First-principles data

| compound | system | functional | remark | reaction energy, ΔE [eV] |
|---|---|---|---|---|
| threefold-coordinated Ga atom with one dangling bond and three N neighbours, near the interface between SiO2 and the polar faces of Al0.25Ga0.75N | 0.6 Å into the Al0.25Ga0.75N from interface 1, the metal face, (0001), of Al0.25Ga0.75N against SiO2, total charge 0, reaction: among the atoms of Ga-H + HF, a step that breaks Ga-H and F-H and forms Al-F and H-H | HSE06 | one path at one site in one model; an end point may not be fully relaxed; the path dips below its start; not checked against measurements | -0.53 |
| non-defective O atom near the HfO2/Si(001) interface | 0.1 Å into the amorphous HfO2 from interface 2, the lower (001) face of Si against HfO2, total charge +1, reaction: H in a bond of the channel → H on the interface's O | HSE06 | one path at one site in one model; an end point may not be fully relaxed; the path dips below its end; not checked against measurements | 0.41 |
| a Si dangling bond (backed by two O and one Si) near the interface of SiO2 on Si0.75Ge0.25(110) strained to Si | 1.4 Å into the amorphous SiO2 from interface 1, total charge 0, reaction: Si-Cl + H2O → Si-OH + HCl | r2SCAN+rVV10 | one path at one site in one model; not checked against measurements | -0.03 |
| O vacancy near the amorphous SiO2/amorphous InGaZnO4 interface (model 2) | 1.8 Å into the amorphous SiO2 from interface 1, total charge 0, reaction: among the atoms of Si-Si + NH3, a step that breaks Si-H and N-H and forms Si-H and N-H | HISS | one path at one site in one model; only one step of a longer route, starting from an intermediate; not checked against measurements | 0.00 |
| vacant O site near the junction of SiO2 with the (001) surface of Si | 0.1 Å into the Si from interface 1, total charge +1, reaction: Si-H-Si → Si-Si + H on a nearby anion | HISS | one path at one site in one model; the products have a lower arrangement; not checked against measurements | 0.73 |
| a regular Al-O bond near the interface of amorphous Al2O3 on SnO(001) | 0.4 Å into the amorphous Al2O3 from interface 1, total charge 0, reaction: Al-O + HF → Al-F + H-O | r2SCAN+rVV10 | one path at one site in one model; the bonds that change differ from those named; an end point may not be fully relaxed; may include a change elsewhere in the stack; the path dips below its start; not checked against measurements | -0.91 |
| intact Si-N bond near the Si3N4/Si interface on the (001) face | 1.8 Å into the amorphous Si3N4 from interface 1, total charge 0, reaction: among the atoms of Si-N + H2O, a step that breaks Si-N and O-H and forms Si-O and N-H | RPBE | one path at one site in one model; not checked against measurements | -0.12 |
| threefold-coordinated Ga atom with one dangling bond and three N neighbours, near the interface between SiO2 and the polar faces of GaN | 0.7 Å into the GaN from interface 1, the Ga face, (0001), of GaN against SiO2, total charge 0, reaction: Ga• + H2S → Ga-SH + H | LC-ωPBE | one path at one site in one model; the dangling bond's spin starts on another atom; the released atom ends up bonded, not free; not checked against measurements | 0.61 |
| O vacancy near the interface of SiO2 on both polar faces of 4H-SiC | 1.2 Å into the amorphous SiO2 from interface 2, the C face, (000-1), of 4H-SiC against SiO2, total charge 0, reaction: among the atoms of Si-Si + H2, a step that breaks H-H and forms Si-H and Si-H | HSE06 | one path at one site in one model; not checked against measurements | -2.04 |